SiHMe3 adsorbed on Ge(100)-(2×1), with one OH and one H on each dimer, and every OH on the same side of the row, coverage 0.78 per nm², reacted: split into SiC3H10O (with OH from the surface, unbound) and H (on Ge), 1 Si-H bond opened by RPBE-D3//r²SCAN+rVV10 (remark: not checked against measurements; other products may be lower) → reaction energy for chemisorption from the gas, with reaction at the surface (negative = exothermic) -1.23 eV
MoF₆ on hydroxylated bixbyite In₂O₃(111) with 3.4 bridging OH per nm², coverage 0.56 per nm², reacted: split into MoOF5 (with O from the surface, on In) and F (on In), 1 Mo-F bond opened by HSE06-D3//r²SCAN+rVV10 (remark: not checked against measurements; other products may be lower) → reaction energy for chemisorption from the gas, with reaction at the surface (negative = exothermic) -3.31 eV
SiF₄ adsorbed on the bare (110) facet of Ta, coverage 0.81 per nm², reacted: split into SiF3 (on Ta) and F (on Ta), 1 Si-F bond opened by r²SCAN+rVV10 (remark: this method missed its lab check; other products may be lower) → reaction energy for chemisorption from the gas, with reaction at the surface (negative = exothermic) -2.19 eV
SiH₂Cl₂ adsorbate on GaN(0001) with H atop three out of four surface Ga atoms, coverage 0.95 per nm², reacted: split into SiH2Cl (on Ga and H) and Cl (on Ga), 1 Si-Cl bond opened by ωB97M-V//r²SCAN+rVV10 (remark: not checked against measurements; the slab has an unscreened polarization field; other products may be lower) → reaction energy for chemisorption from the gas, with reaction at the surface (negative = exothermic) -1.32 eV
NH₂ on the (101) surface of α-cristobalite SiO₂ carrying 4.9 Si–H groups per nm², coverage 0.61 per nm², reacted: its N on 1 Si, H came loose from the slab, and in the surface 1 Si-H bond opened by ωB97M-V//r²SCAN+rVV10 (remark: not checked against measurements; other products may be lower) → reaction energy for chemisorption from the gas, with reaction at the surface (negative = exothermic) -0.86 eV
O₂ adsorbate on a substrate-free MoSe₂ monolayer, coverage 0.66 per nm², reacted: split into O (on Mo) and SeO (with Se from the surface, unbound), 1 O-O bond opened by r²SCAN+rVV10 (remark: not checked against measurements; other products may be lower) → reaction energy for chemisorption from the gas, with reaction at the surface (negative = exothermic) -1.24 eV
WF₆ on wurtzite ZnO(0001) fluorinated with 5.6 nm⁻² bridging F, coverage 0.92 per nm², reacted: split into WF5 (on O and Zn) and F (on Zn), 1 W-F bond opened by r²SCAN+rVV10 (remark: not checked against measurements; the slab has an unscreened polarization field; other products may be lower) → reaction energy for chemisorption from the gas, with reaction at the surface (negative = exothermic) -2.07 eV
EtSH adsorbed on bare monoclinic ZrO2(001), coverage 0.93 per nm², reacted: split into C2H5S (on Zr) and H (on O), 1 S-H bond opened by r²SCAN+rVV10 (remark: not checked against measurements; the surface is metastable, as it has a lower form; other products may be lower) → reaction energy for chemisorption from the gas, with reaction at the surface (negative = exothermic) -2.02 eV